[r2SCAN meta-GGA] Ga4ZnCo (Ibam, orthorhombic): absorptive part of the interband relative permittivity at 0.5 eV = 41, absorptive part of the interband relative permittivity at 0.75 eV = 47, absorptive part of the interband relative permittivity at 1 eV = 46, absorptive part of the interband relative permittivity at 1.25 eV = 36, absorptive part of the interband relative permittivity at 1.5 eV = 36, absorptive part of the interband relative permittivity at 2 eV = 25
[r2SCAN+rVV10] Y3CTe2 (C2/c): number of electrons in occupied 4d states per Y atom = 2.0, number of electrons in occupied 2p states per C atom = 3.4, carbon 2p band centre (filled states only, Fermi level at zero) = -2.26 eV, number of electrons in occupied 5s states per Te atom = 1.6, tellurium 5s band centre (filled states only, Fermi level at zero) = -12.46 eV, number of electrons in occupied 5p states per Te atom = 4.5
[r2SCAN meta-GGA] InPd6Sr2Sb (C2/m, monoclinic): unscreened plasma energy of the conduction electrons = 3.02 eV, lowest bare plasma energy over all polarisations = 2.53 eV, lowest bulk plasmon energy = 8.92 eV, opaque-surface solar absorptance α_sol = 45 %, luminous transmittance T_lum for a 10 nm thin film = 27 %, hyperbolic bandwidth = 0.00 eV
[r2SCAN+rVV10] C8H7BrN2 (P21/c, monoclinic): heat of formation = 0.00 eV per atom